First-principles data

When Zr3Si3N8 (R3, no. 146) is calculated with DFT-PBE, the bulk modulus is 150 GPa.
When Ir2GeSi2 (I4/mmm, no. 139) is calculated with MACE-MPA-0 (machine-learned potential), the bulk modulus is 166 GPa.
We ran PET-OMAD-S (machine-learned potential) on ZrTi3Si4 (Pm, no. 6) and found that its bulk modulus is 143 GPa.
We ran PET-OMat-S (machine-learned potential) on Ru2NiCu (R3m, no. 160) and found that its bulk modulus is 211 GPa.
When FePdPtNi (Pmmm) is calculated with PET-OMat-S (machine-learned potential), the bulk modulus is 139 GPa.
When MnCl2 (manganese(II) chloride) (R-3m, no. 166) (on the lattice of CoCl2) is calculated with rVV10, the bulk modulus is 45 GPa. In the lab, unstrained MnCl2 (R-3m) shows a bulk modulus of 17.8 GPa.
When Pb6Zn2S3Se5 (Pm, no. 6) is calculated with PET-OMAD-S (machine-learned potential), the bulk modulus is 44 GPa.
When HfSiC2 (P63mc) is calculated with PET-OMat-S+D3(BJ) (machine-learned potential), the bulk modulus is 163 GPa.
We ran MACE-MPA-0 (machine-learned potential) on Fe7Mn (P-6m2, no. 187) and found that its bulk modulus is 218 GPa.
When BaPbHf2O6 (P4/mmm, no. 123) is calculated with DFT-PBEsol, the bulk modulus is 173 GPa.
We ran MACE-MPA-0 (machine-learned potential) on Ti3PtSi4 (Pm) and found that its bulk modulus is 131 GPa.
When Ag (silver) (Fm-3m, no. 225) is calculated with DFT-r2SCAN, the bulk modulus is 104 GPa. Experiment gives Ag (Fm-3m) a bulk modulus of 103 GPa (fcc, polycrystal).
When HfNbSi2O8 (P2, no. 3) is calculated with SevenNet-l3i5 (machine-learned potential), the bulk modulus is 188 GPa.
When TiMoAl4 (Amm2, no. 38) is calculated with PET-OMAD-S (machine-learned potential), the bulk modulus is 120 GPa.
When YLuSi2O7 (C2/c) is calculated with MACE-MPA-0 (machine-learned potential), the bulk modulus is 144 GPa.
When Y2ScBN4 (I4/mmm, no. 139) is calculated with SevenNet-l3i5 (machine-learned potential), the bulk modulus is 141 GPa.
We ran rigid-ion Morse (force field) on Sc2ZnO4 (R3m, no. 160) and found that its bulk modulus is 167 GPa.
We ran SevenNet-0 (machine-learned potential) on FeIrMn2 (Fm-3m, no. 225) and found that its bulk modulus is 196 GPa.
When beta′-AgZn is calculated with DFT-PBE, the bulk modulus is 92 GPa.
We ran DFT-r2SCAN on fluorite-type CoSi2 (Fm-3m) and found that its bulk modulus is 199 GPa. When CoSi2 (Fm-3m) is measured, the bulk modulus is 158 GPa (298 K, 660 A film on Si(100), from fitted C11 and C12, Brillouin scattering).
When Cr3MnS4 (P2/m) is calculated with PET-OMat-S (machine-learned potential) (remark: not the ground state), the bulk modulus is 90 GPa.
We ran PET-OMat-S (machine-learned potential) on Mg2Re2O7 (Fd-3m) and found that its bulk modulus is 151 GPa.
When WNi (R-3m, no. 166) is calculated with EAM (force field), the bulk modulus is 136 GPa.
When B2 RhAl (Pm-3m) is calculated with DFT (LDA), the bulk modulus is 222 GPa.